Calculated properties

[DFT-PBEsol] Ba3SrSn2O8 in Amm2: formation energy referenced to the I4/mmm phases of Ba₂SnO₄ and Sr₂SnO₄ = 6.459 meV atom⁻¹